Calculated properties

| Formula | Space group | System | lab value | Method | Remark | Electron effective mass m* [m0] |
|---|---|---|---|---|---|---|
| monoclinic ordered WSe1.5S0.5 | #8 | ultrathin sheet, 2 layers thick | - | LDA | - | 0.43 |
| tetragonal ordered Al0.5In0.5P | #115 | - | - | LDA | - | 0.34 |
| Hg2Zn3S4Se | R3m | - | - | PBE | - | 0.10 |
| orthorhombic Cs2PbSnICl5 | #47 | - | - | PBE | - | 0.25 |
| Mo3Se2S4 | P1 | - | - | GFN1-xTB (tight binding) | doubtful: it relaxed to a cell whose proportions differ from the given one's by over 8% | 1.01 |
| Bi4PO4Cl | C2/m | - | - | PBE | - | 0.20 |
| tetragonal HfZrGe2O8 | #119 | - | - | PBE | - | 0.49 |
| cubic ordered Sn0.25Si0.75C | #215 | - | - | r²SCAN | - | 0.50 |
| hexagonal SnO2 (tin(IV) oxide) | #186 | - | SnO2 (P42/mnm): electron mass 0.3 m_e (density-of-states) | LDA | - | 0.24 |
| monoclinic ScIn2Al3N6 | #8 | - | - | PW91 | - | 0.24 |
| tetragonal SrCa2AsBr3 | #123 | - | - | PBEsol | - | 0.38 |
| monoclinic ordered Sb2S1.5Se1.5 | #11 | - | - | r²SCAN+D3(BJ) | - | 0.34 |